[MACE-MPA-0 (machine-learned potential)] ScInO3 in R3c, +0.5% biaxial strain in the (10-10) plane (remark: without LO-TO splitting): highest optical phonon frequency at Γ = 601 cm-1
[DFT (PBEsol)] Ga₆P₅As in P3m1 (remark: without LO-TO splitting): highest optical phonon frequency at Γ = 381 cm-1
[PW91] GeSSe, ultrathin sheet (remark: without LO-TO splitting): highest optical phonon frequency at Γ = 355 cm-1
[EAM (force field)] intermetallic CoAu₂Ag in Pmm2 (remark: without LO-TO splitting): highest optical phonon frequency at Γ = 187 cm-1